gray arsenic
functional: r²SCAN+rVV10
free-carrier plasma energy without interband screening: 2.63 eV
minimum Drude plasma frequency over polarization directions: 2.45 eV
solar absorptance α_s (opaque): 47 %
visible transmittance T_vis at a film thickness of 10 nm: 18 %
hyperbolic bandwidth: 0.00 eV
absorptive part ε_2 of the interband dielectric function averaged from 800 to 2500 nm: 29

Sc4Os7Ge6 in Im-3m
functional: r2SCAN meta-GGA
number of electrons in occupied 3d states per Sc atom: 1.9
scandium 3d band centre (filled states only, Fermi level at zero): -2.50 eV
number of electrons in occupied 5d states per Os atom: 7.1
osmium 5d band centre (filled states only, Fermi level at zero): -2.63 eV
number of electrons in occupied 4s states per Ge atom: 1.4
germanium 4s band centre (filled states only, Fermi level at zero): -9.28 eV

Ba4AgO in Cmcm
functional: r2SCAN meta-GGA
slope of ln(magnetic moment) vs. ln(volume): 5.03
bulk modulus of elasticity: 9.8 GPa

Sc6CoSe2 in P-62m
functional: r2SCAN meta-GGA
elastic shear modulus: 45.0 GPa
modulus of elasticity in tension: 113 GPa
ν: 0.26
density ρ: 4.58 g cm⁻³
bulk modulus of elasticity: 78.2 GPa
universal anisotropy index A^U: 0.37

CsCd2Zn2As3 in P4mm
functional: r²SCAN+rVV10
formation enthalpy: -0.36 eV/atom

rhodium(III) sulfide in R-3
functional: r2SCAN meta-GGA
hole effective mass in the ab plane: 1.2 mₑ
hole effective mass along the c axis: 2.4 mₑ

Ca2IrZn in Amm2
functional: r2SCAN meta-GGA
free-carrier plasma energy without interband screening: 3.70 eV
minimum Drude plasma frequency over polarization directions: 2.80 eV
energy of the lowest plasmon mode: 6.51 eV
−ε′/ε″ (633 nm): 0.38
solar absorptance α_s (opaque): 46 %
visible transmittance T_vis at a film thickness of 10 nm: 33 %

MoFe2GaN in P4/mmm
functional: r2SCAN meta-GGA
electric field gradient V_zz at Mo: -12.5 ×10²¹ V/m²
asymmetry parameter η of the Mo EFG tensor: 0.00
Mo quadrupolar coupling magnitude: 6.66 MHz
maximum molybdenum nuclear quadrupole resonance (NQR) frequency: 2.00 MHz
electric field gradient V_zz at Fe: -5.38 ×10²¹ V/m²
asymmetry parameter η of the Fe EFG tensor: 0.15